rutile SnO2 (P42/mnm), Zn on Sn's site, charge -1, spin 1/2, about Cs symmetry / PBEsol on HSE06 geometries / total oxygen spin population: 1.03 electrons / total tin spin population: -0.03 electrons / total zinc spin population: 0.00 electrons
baddeleyite (ZrO2), substitutional rhodium on the zirconium site, defect charge +2, electron spin 3/2, point symmetry ~C1 / PBEsol on HSE06 geometries (remark: a lower, rearranged state exists) / total oxygen spin population: 1.88 electrons / total rhodium spin population: 1.12 electrons / total zirconium spin population: 0.00 electrons
quartz (SiO2) (P3_221, trigonal), substitutional rhenium on the silicon site, defect charge 0, electron spin 1/2, point symmetry ~C2 / HSE06 hybrid DFT / total oxygen spin population: 0.24 electrons / total rhenium spin population: 0.73 electrons / total silicon spin population: 0.02 electrons
wurtzite ZnO (P63mc), S on O's site next to a vacancy of O, charge +1, spin 1/2, about Cs symmetry / r²SCAN on HSE06 geometries (remark: this charge is never the stable one) / total oxygen spin population: 0.34 electrons / total sulfur spin population: 0.05 electrons / total zinc spin population: 0.61 electrons
ZrSiO4 (I4_1/amd, tetragonal), substitutional phosphorus on the silicon site, q = 0, S = 1/2, approximate Cs symmetry / PBEsol on HSE06 geometries (remark: this charge is never the stable one; not a gapped ground state in this method) / total oxygen spin population: 0.20 electrons / total phosphorus spin population: 0.01 electrons / total silicon spin population: 0.02 electrons / total zirconium spin population: 0.77 electrons
tetragonal SrTiO3, substitutional ruthenium on the titanium site, defect charge +1, electron spin 3/2, point symmetry ~C1 / DD-PBE0 on HSE06 geometries (remark: some of the distortion may be the host's own) / total oxygen spin population: 1.00 electrons / total ruthenium spin population: 1.96 electrons / total strontium spin population: 0.02 electrons / total titanium spin population: 0.03 electrons